First-principles data

PET-MAD-S 1.6 (machine-learned potential) predicts that the (11-20) surface of CuPt-ordered InGaP2 [R3m] (6.1 Å film) has a specific surface energy of 0.8 J m⁻². DFT-r2SCAN predicts that a TiLaGe₂(001) slab [Cmcm] (film 4.1 angstroms in thickness) (remark: doubtful: it includes the strain energy of another functional's geometry) has a specific surface energy of 1.3 J m⁻². DFT-r2SCAN gives a CdAg₂(110) slab [Immm] (film 9.8 angstroms in thickness) (remark: doubtful: it includes the strain energy of another functional's geometry) a specific surface energy of 0.8 J m⁻². rigid-ion Morse (force field) predicts that the (11-20) surface of MgZnO2 [R3m] (4.8 Å film) has a specific surface energy of 1.3 J m⁻². DFT-PBEsol gives a SnNi₃(100) slab [Pmmn] (film 4.2 angstroms in thickness) a specific surface energy of 1.6 J m⁻². DFT-PBEsol gives an ordered Hf₀.₅Ti₀.₅Si₂(010) slab [Amm2] (film 7.2 angstroms in thickness) a specific surface energy of 2.2 J m⁻². DFT-r2SCAN gives a rock salt PbSe(001) slab (film 6.2 angstroms in thickness) a specific surface energy of 0.2 J m⁻². PET-OMat-S (machine-learned potential) predicts that a TaScC₂(11-20) slab [R-3m] (film 4.8 angstroms in thickness) has a specific surface energy of 3.2 J m⁻². DFT-PBEsol predicts that a C40 VSi₂(0001) slab [P6₄22] (film 8.4 angstroms in thickness) has a specific surface energy of 2.4 J m⁻². MEAM (force field) predicts that a CuCo(001) slab [Pmmn] (film 15.0 angstroms in thickness) has a specific surface energy of 1.5 J m⁻². In experiments on the (110) surface of InP (F-43m), the surface energy is 0.86 J/m² (single crystal, (110) face, indentation bend fracture). Vashishta (force field) gives an InP(110) slab (film 16.6 angstroms in thickness) a specific surface energy of 0.6 J m⁻². SevenNet-0 (machine-learned potential) predicts that the (11-20) surface of BaPbS2 [R-3m] (4.3 Å film) has a specific surface energy of 0.3 J m⁻². Experimentally, ZnTe (F-43m) has a surface energy of 0.56 J/m² ((110) face, fracture energy, fracture experiments). SevenNet-0+D3(BJ) (machine-learned potential) predicts that the (10-10) surface of wurtzite ZnTe [P63mc] (11.1 Å film) has a specific surface energy of 0.4 J m⁻². DFT-PBEsol predicts that the (001) surface of rock-salt TiN [Fm-3m] (4.2 Å film) has a specific surface energy of 1.6 J m⁻². DFT-r2SCAN predicts that the (100) surface of Zr5CN4 [C2/m] (9.3 Å film) (remark: doubtful: it includes the strain energy of another functional's geometry) has a specific surface energy of 2.7 J m⁻². MACE-MPA-0 (machine-learned potential) predicts that the (110) surface of SnSiO4 [I41/amd] (7.0 Å film) has a specific surface energy of 1.0 J m⁻². PW91 predicts that an ordered Sn₀.₅Ge₀.₅O₂(010) slab [Cmmm] (film 9.8 angstroms in thickness) (remark: doubtful: it includes the strain energy of another functional's geometry) has a specific surface energy of 1.1 J m⁻². DFT-PBE predicts that a SnPbSeTe(11-20) slab [R3m] (film 6.6 angstroms in thickness) (remark: doubtful: it includes the strain energy of another functional's geometry) has a specific surface energy of 0.4 J m⁻². In the lab, HfC (phase not stated) shows a mean surface energy of 1.825 J/m² (1773 K, multiphase equilibrium). MACE-MPA-0 (machine-learned potential) predicts that a NaCl-type HfC(001) slab (film 18.6 angstroms in thickness) has a specific surface energy of 2.0 J m⁻². MACE-MPA-0 (machine-learned potential) gives a SnCuAs₂(110) slab [I-42d] (film 6.2 angstroms in thickness) a specific surface energy of 0.5 J m⁻². r2SCAN+rVV10 gives a RuGe(110) slab [Pm-3m] (film 8.5 angstroms in thickness) (remark: doubtful: it includes the strain energy of another functional's geometry) a specific surface energy of 1.7 J m⁻². DFT-PBE predicts that the (11-20) surface of O3-NaCoO2 [R-3m] (10.1 Å film) (remark: doubtful: it includes the strain energy of another functional's geometry) has a specific surface energy of 1.6 J m⁻². DFT-r2SCAN predicts that a monoclinic AlGaO₃(100) slab (film 17.9 angstroms in thickness) has a specific surface energy of 0.6 J m⁻². DFT-PBEsol gives a Sc₂S₃(010) slab [C2/m] (film 10.9 angstroms in thickness) a specific surface energy of 0.6 J m⁻². DFT-PBE predicts that a NiMnTe₂(10-10) slab [P-3m1] (film 3.5 angstroms in thickness) has a specific surface energy of 0.4 J m⁻². DFT-PBE predicts that an Ag₂Na₃Cl₅(11-20) slab [R-3m] (film 6.1 angstroms in thickness) has a specific surface energy of 0.3 J m⁻². SCAN predicts that the (001) surface of rock-salt SnSe [Fm-3m] (12.0 Å film) has a specific surface energy of 0.1 J m⁻². DFT-r2SCAN gives a Cu₅Ni₂(100) slab [C2/m] (film 12.4 angstroms in thickness) a specific surface energy of 2.0 J m⁻². DFT-PBEsol predicts that a beta-tin-type InSb(100) slab (film 14.5 angstroms in thickness) has a specific surface energy of 0.4 J m⁻². DFT-r2SCAN gives the (100) surface of orthorhombic NiGe [Pnma] (8.1 Å film) (remark: doubtful: it includes the strain energy of another functional's geometry) a specific surface energy of 2.0 J m⁻². r2SCAN+D3(BJ) predicts that the (100) surface of BaCu2As2 [I4/mmm] (8.4 Å film) has a specific surface energy of 0.9 J m⁻². WC predicts that an Al₄CuRu(100) slab [P4/nmm] (film 4.1 angstroms in thickness) (remark: doubtful: it includes the strain energy of another functional's geometry) has a specific surface energy of 1.6 J m⁻².